Computed values

With DFT-r2SCAN, we obtain for Ag2CuPO4 (space group P1, triclinic) (remark: signs depend on the cell's orientation) a piezoelectric stress coefficient e11 of -0.11 C/m2, a piezoelectric stress coefficient e12 of 0.28 C/m2, a piezoelectric stress coefficient e13 of -0.10 C/m2, a piezoelectric stress coefficient e14 of -0.13 C/m2, a piezoelectric stress coefficient e15 of -0.06 C/m2 and a piezoelectric stress coefficient e16 of 0.15 C/m2.

Calculations on Ca4Sb2Te (space group I-42d, tetragonal) with r2SCAN+rVV10 and r2SCAN (remark: signs depend on the cell's orientation) yield a piezoelectric stress coefficient e14 of 0.19 C/m2 and a piezoelectric stress coefficient e36 of 0.24 C/m2.

With r2SCAN+U and HSE06, we obtain for InAlVF6 (space group P312, trigonal) (remark: signs depend on the cell's orientation) a piezoelectric stress coefficient e14 of -0.02 C/m2 and a piezoelectric stress coefficient e22 of -0.12 C/m2.

Calculations on Nb2PS10 (space group P21212) with r2SCAN+rVV10 and r2SCAN (remark: signs depend on the cell's orientation) yield a piezoelectric stress coefficient e14 of -0.03 C/m2, a piezoelectric stress coefficient e25 of -0.01 C/m2 and a piezoelectric stress coefficient e36 of -0.01 C/m2.

With r2SCAN+rVV10 and r2SCAN, we obtain for In3ZrF7 (space group P1) (remark: signs depend on the cell's orientation) a piezoelectric stress coefficient e31 of 0.10 C/m2, a piezoelectric stress coefficient e32 of 0.92 C/m2, a piezoelectric stress coefficient e33 of 0.24 C/m2, a piezoelectric stress coefficient e34 of -0.09 C/m2, a piezoelectric stress coefficient e35 of -0.05 C/m2 and a piezoelectric stress coefficient e36 of 0.29 C/m2.

With DFT-r2SCAN, we obtain for Ca8PtN4 (space group F-43m, cubic) (remark: signs depend on the cell's orientation) a piezoelectric stress coefficient e14 of -0.34 C/m2.

With DFT-r2SCAN, we obtain for Ca4Ti4GeSi3O20 (space group P1, triclinic) (remark: signs depend on the cell's orientation) a piezoelectric stress coefficient e21 of 0.03 C/m2, a piezoelectric stress coefficient e22 of -2.04 C/m2, a piezoelectric stress coefficient e23 of -0.54 C/m2, a piezoelectric stress coefficient e24 of -0.05 C/m2, a piezoelectric stress coefficient e25 of -0.02 C/m2 and a piezoelectric stress coefficient e26 of 1.24 C/m2.

With DFT-r2SCAN, we obtain for SrO3 (space group Aea2, orthorhombic) (remark: signs depend on the cell's orientation) a piezoelectric stress coefficient e15 of 0.42 C/m2, a piezoelectric stress coefficient e24 of 0.29 C/m2, a piezoelectric stress coefficient e31 of 0.24 C/m2, a piezoelectric stress coefficient e32 of 0.48 C/m2 and a piezoelectric stress coefficient e33 of -0.73 C/m2.

Calculations on SrCu2(BO3)2 (space group I-42m, tetragonal) with r2SCAN and HSE06 (remark: signs depend on the cell's orientation) yield a piezoelectric stress coefficient e14 of -0.02 C/m2 and a piezoelectric stress coefficient e36 of -0.03 C/m2.

With DFT-r2SCAN, we obtain for Hg4OF6 (space group P6_3mc, hexagonal) (remark: signs depend on the cell's orientation) a piezoelectric stress coefficient e15 of 0.31 C/m2, a piezoelectric stress coefficient e31 of 0.35 C/m2 and a piezoelectric stress coefficient e33 of 0.00 C/m2.

Calculations on ZnCo3F8 (space group C222, orthorhombic) with r2SCAN+U and HSE06 (remark: signs depend on the cell's orientation) yield a piezoelectric stress coefficient e14 of 0.03 C/m2, a piezoelectric stress coefficient e25 of 0.03 C/m2 and a piezoelectric stress coefficient e36 of 0.02 C/m2.

With DFT-r2SCAN, we obtain for Be4TeO7 (space group F-43m, cubic) (remark: signs depend on the cell's orientation) a piezoelectric stress coefficient e14 of 0.00 C/m2.